Calculated properties

Crystal  Space group  Case  Functional  Surface energy [J/m²]
YThB5  C2/c, #15  (31-1)-oriented surface  DFT-r2SCAN  1.49